Computed values

| Crystal | Symmetry | System | Functional | Remark | ΔEf [eV] |
|---|---|---|---|---|---|
| LaYAl₆ | P6̄m2, No. 187 | neutral point defect Alᵢ, 48-atom cell, from the pure elements | SCAN | doubtful: it includes the strain energy of another functional's geometry | 2.17 |
| MgZnF4 | Cmmm | neutral F vacancy (next to 1 Mg and 2 Zn), under -2% of biaxial strain in the (001) plane ({001} on the underlying tetragonal axes), 24-atom cell, from the pure elements | SevenNet-l3i5 (machine-learned potential) | - | 5.66 |
| ordered In₀.₂₅Ga₀.₇₅Te₀.₅Se₀.₅ | P3m1, No. 156 | neutral point defect V_{Se} (site 2 of 2), 32-atom cell, from the pure elements | PBE+D3(BJ) | doubtful: the cell, or its vacuum, may be too small for this result | 2.63 |
| zinc-blende AlAs | F4̄3m, No. 216 | neutral point defect As_{Al}, 54-atom cell, As-rich | DFT-PBE | doubtful | 1.19 |
| Si₂CGe | P3m1, No. 156 | neutral point defect C_{Si} (3-fold site), 36-atom cell, from the pure elements | DFT-PBE | - | 4.64 |
| Ru₂Al₃ | I4/mmm, No. 139 | neutral point defect V_{Al} (next to 9 Al and 5 Ru), 25-atom cell, Al-rich | LAK | doubtful: it includes the strain energy of another functional's geometry | 3.12 |
| HfZrO4 | P21/c | neutral Zr vacancy, 36-atom cell, from the pure elements | SevenNet-0 (machine-learned potential) | - | 16.03 |
| CuInAl₄S₈ | R3m, No. 160 | neutral point defect V_{S} (next to 4 Al), 28-atom cell, from the pure elements | SCAN | doubtful: it includes the strain energy of another functional's geometry | 4.34 |
| beta-V2N | P-31m | neutral N vacancy (site 2 of 2), 27-atom cell, N-rich | MACE-MPA-0 (machine-learned potential) | - | 3.11 |
| W3MoS2Se6 | P3m1 | neutral Mo-on-W antisite (site 3 of 3), 36-atom cell, from the pure elements | PBE+D3(BJ) | - | -0.29 |
| BeCdSi2P4 | I-4 | neutral Si-on-Be antisite, 32-atom cell, from the pure elements | SevenNet-0 (machine-learned potential) | - | 0.82 |
| Mg₂ZrO₄ | Imma, No. 74 | neutral point defect V_{O} (next to 2 Mg and 2 Zr), 28-atom cell, from the pure elements | SevenNet-l3i5+D3(BJ) (machine-learned potential) | - | 7.25 |
| AgAl₆ | C2/m, No. 12 | neutral point defect V_{Ag}, 28-atom cell, Al-rich | DFT-r2SCAN | doubtful: it includes the strain energy of another functional's geometry | 0.89 |
| rutile NiF₂ | P4₂/mnm, No. 136 | neutral point defect V_{F}, 24-atom cell, Ni-rich | r2SCAN+rVV10 | doubtful: it includes the strain energy of another functional's geometry | 2.07 |
| TlYS₂ | R3̄m, No. 166 | neutral point defect Y_{Tl}, 28-atom cell, from the pure elements | DFT-r2SCAN | - | -0.09 |
| SnBi2Sb2Te7 | P-3m1 | neutral Sn-on-Bi antisite, 36-atom cell, from the pure elements | PET-OMat-S+D3(BJ) (machine-learned potential) | - | -0.21 |
| CuGaW2O8 | P2 | neutral W vacancy (6-fold site), 24-atom cell, from the pure elements | DFT-PBE | doubtful | 11.54 |
| RuC₂ | Pmmn, No. 59 | neutral point defect Oᵢ, 24-atom cell, Ru-rich | DFT-r2SCAN | - | -0.90 |
| Ba₂TiTaO₆ | P4/mmm, No. 123 | neutral point defect V_{Ba}, 30-atom cell, from the pure elements | DFT-PBEsol | - | 3.43 |
| Tl₃AsSe₃ | R3m, No. 160 | neutral point defect As_{Se}, 28-atom cell, from the pure elements | MACE-MPA-0 (machine-learned potential) | - | 1.23 |
| rock-salt CaTe | Fm-3m | neutral Ca vacancy, 32-atom cell, Te-rich | MACE-MPA-0 (machine-learned potential) | - | 0.63 |
| KMo2AgC2 | P-6m2 | neutral Mo vacancy, 24-atom cell, from the pure elements | revPBE | doubtful: it includes the strain energy of another functional's geometry | 2.16 |
| Sc3AlInN5 | Cm | neutral Sc vacancy (site 3 of 3), 30-atom cell, from the pure elements | DFT-PBE | - | 8.65 |
| Sc₄In₃N₇ | C2/m, No. 12 | neutral point defect V_{In} (site 2 of 2), 42-atom cell, from the pure elements | optB88-vdW | doubtful: it includes the strain energy of another functional's geometry | 4.01 |
| La₂MnFeSi₂ | P4̄m2, No. 115 | neutral point defect V_{Mn}, 24-atom cell, from the pure elements | MACE-MPA-0 (machine-learned potential) | - | 0.75 |
| ordered W₀.₅Mo₀.₅S₀.₅Se₁.₅ | P3m1, No. 156 | neutral point defect S_{Mo}, 24-atom cell, from the pure elements | PBE+D3(BJ) | - | 5.60 |
| YSeH | P6̄m2, No. 187 | neutral point defect Liᵢ, 24-atom cell, from the pure elements | LAK | doubtful: it includes the strain energy of another functional's geometry | 1.56 |
| GaAl₂ | C2/c, No. 15 | neutral point defect Al_{Ga}, 36-atom cell, Ga-rich | DFT (LDA) | doubtful: it includes the strain energy of another functional's geometry | -0.15 |
| PtCu4 | R-3m | neutral Pt vacancy, 35-atom cell, Cu-rich | DFT (LDA) | - | 1.23 |
| Ru₄Pb₄O₁₃ | I4̄m2, No. 119 | neutral point defect V_{O} (site 1 of 3), 42-atom cell, from the pure elements | DFT-r2SCAN | doubtful: it includes the strain energy of another functional's geometry | 3.75 |
| ordered Mo₀.₅W₀.₅O₃ | P4mm, No. 99 | neutral point defect W_{Mo}, 32-atom cell, from the pure elements | PET-OMAD-S (machine-learned potential) | - | -0.89 |
| Zr₃Si₃N₈ | R3, No. 146 | neutral point defect Fᵢ, 28-atom cell, from the pure elements | DFT-PBE | doubtful: it includes the strain energy of another functional's geometry | -1.78 |